4H-carborundum, defect pair of substitutional Cl on the C site and substitutional Ga on the Si site (Cl_C–Ga_Si), 4H polytype, charge -1, spin 1/2, on the hexagonal site of C and the hexagonal site of Si, about C1 symmetry, nucleus: Si with 4 C at 1.88 to 1.89 Å and 1 Si at 2.64 Å, 2.64 Å from the atom with the most spin | PBEsol on HSE06 geometries (remark: the isotropic part lacks core polarization) | ²⁹Si Fermi contact term: -33.0 MHz | ²⁹Si anisotropic hyperfine parameter b (with A∥ = a + 2b): -1.24 MHz